| compound | space group | system | theory | result |
|---|---|---|---|---|
| CdB2O4 | I4/m | - | DFT-LDA | calculated band gap 2.46 eV |
| PtCo$_6$Rh | P4/mmm | under biaxial strain of -1.5% in the (100) plane | MACE-MPA-0 (machine-learned potential) | volume 11.9 Å³/atom |
| cubic FeBaO$_3$ | - | -1.2% [001] uniaxial strain | PBEsol+DMFT | largest lasting moment of a d shell in the paramagnet 3.804 μB; largest instantaneous moment of a d shell 3.961 μB |
| Au5Cd | P-62m | - | SevenNet-l3i5 (machine-learned potential) | volume 18.5 Å³/atom |